Calculated properties

HISS gives H_i near the HfO2/InAs(001) interface with In termination (4.7 Å into the amorphous HfO2 from interface 2, the lower cation-terminated (001) face of InAs against HfO2, bonded to 1 O at charge +1, bonded to 2 Hf at charge -1) (remark: one site in one model; shallow levels aren't counted) a charge state with the lowest formation energy at every Fermi level in the InAs gap of 1 e.